TM run on Ti2AlC MAX phase in P63/mmc, Pb substituting for Al, 12.5% Pb finished: density of states within about 0.4 eV of the Fermi level = 0.364 states/eV per atom